Simulation summary

| Formula | Space group | System | measured | Theory | Remark | Result |
|---|---|---|---|---|---|---|
| ZrPtSi2 | Pmn21 | As substituting for Si (next to 4 Pt, 3 Si and 3 Zr), 12.5% As | - | DFT-LDA | - | lattice constant a 4.119 Å; lattice constant b 5.716 Å; lattice constant c 5.344 Å; mean distance from the doped site to its 10 nearest neighbours 2.767 Å; change in volume per atom 2.918 % |
| Co2Ni2Si7Ge | Fmm2 | In substituting for Si (site 1 of 5), 1 in 14 | - | DFT-LDA | - | density of states within about 0.4 eV of the Fermi level 0.273 states/eV per atom |
| 1T-platinum ditelluride | - | (10-10) surface, 3.5 Å thick film | - | GGA-PBEsol | - | mean distance to the nearest neighbour 2.614 Å; distance between the film's outermost nuclei 1.696 Å; shortest distance between two atoms 2.614 Å |
| Ta2ScYO8 | P2 | - | - | SevenNet-l3i5 (machine-learned potential) | - | shear modulus (Hill average) 54.52 GPa; Young's modulus (Hill average) 145.2 GPa; Poisson's ratio (Hill average) 0.332 |
| WMoB4 | R3m | neutral B vacancy (site 3 of 4), 24-atom cell, from the pure elements | - | r²SCAN | doubtful: it includes the strain energy of another functional's geometry | formation energy 0.00 eV |
| ZnMgO2 | C2/m | (010) surface, 7.5 Å thick film | Mg0.5Zn0.5O (alloy): band gap = 4.5 eV (film) | HSE | - | theoretical band gap 2.38 eV |
| InAlB10As12 | Cm | - | - | PET-OMat-S (machine-learned potential) | - | bulk modulus 105 GPa |
| Be2KBO3F2 | R32 | neutral vacant potassium site, 36-atom cell, chemical potentials of the pure elements | - | GGA-PBEsol | - | formation energy 6.44 eV |
| SnGe5Se6 | Pm | neutral vacant germanium site (site 3 of 3), 24-atom cell, chemical potentials of the pure elements | - | r²SCAN | - | formation energy 0.31 eV |
| Zn2NCl | R3m | sheet, 2 layers | - | PBE+D3(BJ) | doubtful | work function 3.69 eV |
| hexagonal graphite (carbon) | - | neutral carbon self-interstitial, 48-site supercell | - | HSE | - | theoretical gap between filled and empty levels 0.000 eV |
| TiZrP2Cl2 | Pm | sheet, 1-layer | - | r²SCAN+D3(BJ) | - | mean distance to the nearest neighbour 2.484 Å; height between the outermost atoms 3.026 Å; lattice constant a 3.584 Å; lattice constant b 6.207 Å |